Calculated properties

[PET-MAD-S 1.6 (machine-learned potential)] CsRbV2P4 (F-43m): heat of formation = -0.37 eV atom⁻¹
[PET-MAD-S 1.6 (machine-learned potential)] K2SCl6 (C2/m): compression modulus = 17 GPa
[MACE-MPA-0 (machine-learned potential)] Sc6Lu2InS3 (C2/m): lowest zone-center optical phonon frequency (negative if imaginary) = 53.18 1/cm
[MACE-MPA-0 (machine-learned potential)] MgZn3S4 (Pm): cell volume per atom = 21.0 Å³/atom
[BEEF-vdW] NiAg4Sn (C2/m), with the lattice vectors of PdAg4Sn: calculated electronic band gap = 0.00 eV
[r²SCAN] ordered InSb0.5P0.5 (Cm): mean nearest-neighbour (NN) distance of antimony for a coordination number of 4 = 2.790 Å, mean nearest-neighbour (NN) distance of phosphorus for a coordination number of 4 = 2.613 Å
[HSE] Ba2Ca4HfO8 (I4/mmm): maximum phonon frequency at Γ (simulation cell) = 604.0 1/cm
[r²SCAN] carbon (C) (Fd-3m), -1.2% axial strain in the [111] direction: lowest zone-center optical phonon frequency (negative if imaginary) = 1326 1/cm, direction-averaged lattice contribution to the thermal conductivity at 300 K = 2431 W/(m·K), phonon thermal conductivity perpendicular to the c-axis at 300 K = 2394 W/(m·K), lattice thermal conductivity in the c direction at 300 K = 2506 W/(m·K), average lattice thermal conductivity of the isotopically pure crystal at 300 K = 3456 W/(m·K) [experimental value: unstrained C (diamond, Fd-3m): thermal conductivity = 2000 W/(m K) (293 K), thermal conductivity = 2000 W/(m K), thermal conductivity = 2000 W/(m K) (type I)]